{"compound": "wurtzite aluminium nitride", "space_group": "P63mc, #186", "system": "defect pair of an aluminum vacancy defect and a hydrogen interstitial defect, charge +1, spin 3/2, about Cs symmetry, nucleus: Al with 4 N at 1.87 to 1.89 Å, 1.89 Å from the atom with the most spin", "method": "DD-PBE0 on HSE06 geometries", "remark": "a state with opposed spins is lower; the ground state is unsure", "quadrupole coupling eQVzz/h of ²⁷Al [MHz]": 4.31, "net spin on the atom (in its Voronoi cell) [electrons]": -0.001}
{"compound": "alpha-Al2O3", "space_group": "R-3c", "system": "Ga on Al's site, charge -1, spin 1/2, about C3 symmetry, nucleus: Al with 6 O at 1.85 to 1.99 Å, 4.92 Å from the atom with the most spin, mean of 3 alike", "method": "PBEsol on HSE06 geometries", "remark": "this charge is never the stable one", "quadrupole coupling eQVzz/h of ²⁷Al [MHz]": 2.14, "net spin on the atom (in its Voronoi cell) [electrons]": 0.001}